Computed values

Task: estimate the hybrid DFT (HSE06) result for V_O near the a-Al2O3/bixbyite-In2O3(001) interface (in bixbyite In2O3, 2.4 Å from interface 1) (remark: one site in one model; one charge is only metastable; this method missed its lab check).
Answer: position of the +2/+1 defect level above the bixbyite In2O3 valence band maximum 2.86 eV, position of the +2/0 defect level above the bixbyite In2O3 valence band maximum 2.77 eV and position of the +1/0 defect level above the bixbyite In2O3 valence band maximum 2.68 eV